First-principles data

Within HSE06 hybrid DFT, orthorhombic AgCuAuSn in Pmmm (remark: doubtful) is found to have an average v$_{F}$ of 12.87 10⁵ m/s. Within TPSS, hexagonal TaGe in P6$_{3}$/mmc (remark: doubtful) is found to have an average v$_{F}$ of 3.785 10⁵ m/s. Within DFT (PBEsol), hexagonal NbAu$_{2}$ in P6/mmm ((0001) biaxial strain, ε$_{∥}$ = +3%, ε$_{⊥}$ = 0) (remark: doubtful) is found to have an average v$_{F}$ of 5.317 10⁵ m/s. B2 CoGa in Pm-3m was studied in SCAN, where its average v$_{F}$ equals 2.576 10⁵ m/s. Within DFT (PBEsol), VPd3 in Pm-3m (+1.5% uniaxial strain along [001]) (remark: doubtful) is found to have an average v$_{F}$ of 2.116 10⁵ m/s. trigonal ZnBi$_{2}$ in P-3m1 (under +3.6% shear between [1-100] and [0001]) was studied in TPSS, where its average v$_{F}$ equals 7.160 10⁵ m/s. MgPd2Ag in Fm-3m was studied in AM05 (remark: doubtful), where its average v$_{F}$ equals 9.506 10⁵ m/s. Within optB88-vdW, B19 WIr (+2.4% strain applied along the [001] axis) (remark: doubtful) is found to have an average v$_{F}$ of 5.231 10⁵ m/s.